At the r2SCAN-D4//ωB97X-D3(BJ) level, the gas-phase DI channel e⁻ + CuHCl → 2e⁻ + CuH⁺ + Cl (remark: not checked against measurements) shows a thermodynamic threshold (T = 0 K) of 12.13 eV.

According to PBE0-D3(BJ)//ωB97X-D3(BJ), the gas-phase dissociative ionization e⁻ + P(SiH3)2 → P(SiH3) + SiH3⁺ + 2 e⁻ (remark: not checked against measurements) has a thermodynamic threshold (T = 0 K) of 11.12 eV.